DFT results

HSE06 gives ScAl3GeO8 (space group Cm, No. 8) (remark: doubtful: it includes the strain energy of another functional's geometry) a ΔH_mix relative to Al4GeO8 (C2/m) and Sc4GeO8 (C2/m) of 7.181 meV per atom.